First-principles data

r2SCAN+rVV10 run on α-cristobalite SiO2(101) with 4.9 single silanols per nm², band of the torsion of OH bonded to Si (the 2nd highest in wavenumber of 3 such; one mode per cell) at the reacting site after the step Si-O-H* + HfCl4 → Si-O-HfCl3* + HCl (earlier: SiCl4 binds at O-H and loses Cl as HCl, then H2O replaces the grafted group's Cl with OH, releasing HCl (three times)), 1.6 nm² cell (remark: not checked against measurements; the product may have lower forms; less sure, as it couples to atoms that were held) finished: infrared intensity (per cell, field normal to the surface) = 3.7 km/mol